Calculated properties

* gaseous Ga(mmp), mmp: 1-methoxy-2-methyl-2-propoxo: PBE0-D3(BJ) r_min(Ga–O), centre to ligand 1.841 Å, longest Ga-O bond length, centre to ligand 2.495 Å, intrinsic atomic orbital partial charge on the central gallium 0.39 e, QTAIM charge on the central Ga 0.69 e